Computed values

compound & system & method & theoretical band gap of the thin slab before the reaction step (surface states included) [eV] & theoretical thin-slab band gap including surface states after the reaction and removal of any gaseous product [eV] \\
\hline
(101) face of α-cristobalite (SiO2) bearing 4.9 single silanols (≡Si–OH) per square nanometre & reaction Ta-O-H* + SiH3(NiPr2) → Ta-O-SiH3* + HNiPr2 (next cycle's ligand exchange; following O-H* + TaCl5 → O-TaCl4* + HCl and then O-TaCl4* + H2O → O-TaCl3(OH)* + HCl and then O-TaCl3(OH)* + H2O → O-TaCl2(OH)2* + HCl and then O-TaCl2(OH)2* + H2O → O-TaCl(OH)3* + HCl and then O-TaCl(OH)3* + H2O → O-Ta(OH)4* + HCl; the grafted Ta is bonded to one O and one OH of the surface), simulation box cross-sectional area: 1.63 nm2 & r2SCAN+rVV10 & 5.74 & 5.74 \\